{"formula": "CuAu-I ordered InGaAs2", "sg": "P-4m2", "case": "(112) surface", "xc": "r2SCAN", "ionization energy [eV]": 5.1}
{"formula": "rhombohedral Cr3Al7Te14", "sg": "R-3", "case": "(0001) surface plane", "xc": "r2SCAN+rVV10", "work function [eV]": 3.7}